BLYP predicts that AgFeP in P4/nmm (at 1.5 GPa) has a density of states within about 0.2 eV of the Fermi energy of 0.278 states/eV per atom.